DFT results

formula, case, functional, remark, reaction energy from separated reactants to separated products [eV]
As_2O≡Ga• centre near the interface of Al₂O₃ on cation-terminated In₀.₅Ga₀.₅As(001), "0.5 Å into the In0.5Ga0.5As from interface 1, the upper cation-terminated (001) face of In0.5Ga0.5As against Al2O3, total charge 0, reaction: Ga• + H2 → Ga-H + H", RPBE, one path at one site in one model; not checked against measurements, 1.76
a Si dangling bond (backed by three C) near the interface of Al2O3 on 4H-SiC(0001), "0.8 Å into the 4H-SiC from interface 1, the Si face, (0001), of 4H-SiC against Al2O3, total charge 0, reaction: Si• + HCl → Si-Cl + H", HSE06, one path at one site in one model; not checked against measurements, 0.31
"a C dangling bond (backed by three Si, a C adatom over a second-layer C) near the interface of SiO2 on the polar faces of 4H-SiC", "0.5 Å into the amorphous SiO2 from interface 1, the Si face, (0001), of 4H-SiC against SiO2, total charge 0, reaction: C• + HF → C-F + H", LC-ωPBE, one path at one site in one model; an end point may not be fully relaxed; not checked against measurements, 1.16
silicon dangling bond back-bonded to one oxygen and two germanium atoms near the interface of HfO₂/SiO₂ on Si₀.₇₅Ge₀.₂₅(001) biaxially strained to match silicon, "0.4 Å into the Si0.75Ge0.25 from interface 4, the lower (001) face of Si0.75Ge0.25 against SiO2, total charge 0, reaction: Si• + HCl → Si-Cl + H", LC-ωPBE, one path at one site in one model; not checked against measurements, 0.07